{"formula": "Ni3Si", "sg": "Pm-3m", "case": "P trapped at a vacancy of Si, P next to 12 Ni", "xc": "r²SCAN+rVV10 on rescaled r²SCAN geometries", "remark": "not checked against measurements; the small cell strains the interstitial, raising its energy", "interstitial P–vacancy binding energy without zero-point correction (positive = attractive) [eV]": 6.27, "vacancy trap binding energy for the phosphorus interstitial (attraction positive, r2SCAN ZPVE included) [eV]": 6.31}